DFT results

PbCsI2Br perovskite (space group P4/mmm) was studied in PET-OMAD-S+D3(BJ) (machine-learned potential) (remark: doubtful: the cell and its end members may not have kept one structure), where its mixing enthalpy with respect to Pm-3m CsPbBr3 and Pm-3m CsPbI3 equals 0.521 meV per atom. Within PET-OMAD-S+D3(BJ) (machine-learned potential), Pb2Cs2IBr5 (space group I4/mmm) (remark: doubtful: the cell and its end members may not have kept one structure) is found to have a mixing enthalpy with respect to Pm-3m CsPbBr3 and Pm-3m CsPbI3 of 1.944 meV per atom.